According to PET-OMAD-S (machine-learned potential), platinum palladium germanide (PtPdGe$_{2}$) (Pmc2$_{1}$) has a lowest q = 0 optical phonon frequency ν$_{opt}$ (minus sign if imaginary) of 62.87 cm-1.
At the HSE06@PBE level, gallium aluminum arsenide (Ga$_{3}$AlAs$_{4}$) (Amm2) shows a computed lowest direct band-gap energy E$_{dir}$ of 1.102 eV. Experiment gives Ga0.75Al0.25As (alloy, F-43m) a band gap of 1.81 eV (film, 300 K, direct, reflectivity).
According to PET-OMat-S (machine-learned potential), a two-dimensional structure of nickel oxide (NiO) (in-plane ε$_{xx}$ = ε$_{yy}$ = +2%) (remark: without LO-TO splitting) has a maximum zone-center phonon frequency (no LO-TO splitting) of 452 cm-1.
According to vdW-DF-cx, lithium iron sulfide (LiFeS$_{2}$) (P$\bar{3}$m1) has a density of electronic states g(E) within roughly 0.2 eV on either side of the Fermi level of 0.935 states/eV per atom, a Fermi velocity averaged over the Fermi surface of 1.094 10⁵ m/s, a near-E$_{F}$ spin polarization of -99.14 % and a maximum site-projected spin moment of 0.968 μB.
At the GGA-PBEsol level, Li$_{2}$PbPBi (P4mm) shows an average volume per atom of 23.8 Å3/atom.
According to GGA-PBEsol, barium strontium titanium oxide (Ba$_{2}$SrTi$_{3}$O$_{9}$) (Cmmm) ((001) plane strained biaxially by +0.5%) has an average volume per atom of 12.4 Å3/atom.
At the PET-MAD-S 1.6 (machine-learned potential) level, KAgO (I4/mmm) (+1.5% shear strain between [110] and [001]) shows a ΔE vs. the undeformed cell of 0.137 meV per atom and a stress in shear of 0.138 GPa.
At the LDA level, GaAlSc$_{2}$SiO$_{8}$ (Cm) ((010) plane strained biaxially by +2%) shows a computed E$_{gap}$ of 3.25 eV.
According to LDA, a sheet of PbGeCTe (-2% biaxial strain in its plane) has a ΔE vs. the undeformed cell of 16.26 meV per atom and an avg. in-plane σ$_{2D}$ (tension > 0) of -5.930 N/m.
At the HSE06@PBE level, a two-dimensional structure of tin oxide (SnO$_{2}$) shows a computed E$_{gap}$ of 4.39 eV.
At the GGA-PBE level, a sheet of SnSe2 shows a work function φ of 5.86 eV.
At the HSE06@PBE level, Al$_{6}$AsP$_{2}$Sb$_{3}$ (Cm) (+1.6% [001] uniaxial strain) shows a computed E$_{gap}$ of 0.91 eV.